Computed values

Task: estimate the DFT-HSE06 result for a substitutional cobalt impurity at the zinc site in ordered Mg0.25Zn0.75Se in P-43m (alloy with an ordered atomic arrangement).
Answer: distance from the Co atom to its nearest neighbour, Se (charge 0) 2.45 Å and displacement of the Co atom from the lattice site (charge 0) 0.00 Å

Task: estimate the DD-RSH-CAM result for a substitutional cobalt impurity at the magnesium site in ordered Mg0.125Zn0.875Se in F-43m (alloy with an ordered atomic arrangement).
Answer: distance from the Co atom to its nearest neighbour, Se (charge 0) 2.47 Å and displacement of the Co atom from the lattice site (charge 0) 0.00 Å